[r2SCAN] Fe5Si3–Si(001) interface, with interfacial Al: energy per unit interface area = 0.97 J/m2
[r2SCAN] TaN–InAlAs2(110) interface: energy per unit interface area = 0.70 J/m2
[r2SCAN] Yb–InAs(001) interface: energy per unit interface area = -2.98 J/m2
[r2SCAN] HfRu–AlGaN2(000-1) interface: energy per unit interface area = 1.55 J/m2
[r2SCAN] Hf2Ni–Ga2AsSb(001) interface: energy per unit interface area = 0.00 J/m2
[r2SCAN] NbN–ZnO(10-10) interface: energy per unit interface area = 0.46 J/m2
[r2SCAN] Co–ZnO(0001) interface: energy per unit interface area = 1.92 J/m2
[r2SCAN] VRh–Si(111) interface: energy per unit interface area = -0.51 J/m2